Computed values

Al3P2Sb (I-4m2) / RPBE / theoretical smallest direct gap: 1.273 eV